DFT-r2SCAN run on Zn3GaAl5 (P3m1) finished: logarithmic mean energy of the phonons that couple in r2SCAN = 16.0 meV, London penetration depth without defects in r2SCAN = 27 nm, coherence length without defects in r2SCAN = 1299 nm, product of λ and the phonons' mean square energy in r2SCAN = 252 meV²